Calculated properties

Calculations on CoCrO3 [R32] with DFT (PBE) yield a D_calc of 5.73 g/cm^3, a decomposition energy ΔE_d (compound minus competing phases) of 31 meV per atom and an energy of cohesion of 5.19 eV/atom.

Calculations on Na2(NO2)(NO3) [P1] with DFT (PBEsol) yield a net magnetization of 0.00 μB/atom.

Calculations on cadmium silicon phosphide (CdSiP2) [I-42d] with r2SCAN+rVV10 yield a shear modulus of elasticity of 42 GPa and a Young's modulus E of 109 GPa.

Calculations on Ti2MnCo [Fm-3m] with DFT (r2SCAN) yield a D_calc of 6.75 g/cm^3, an energy of cohesion of 4.60 eV/atom and a DOS(E_F) of 0.28 per eV per atom.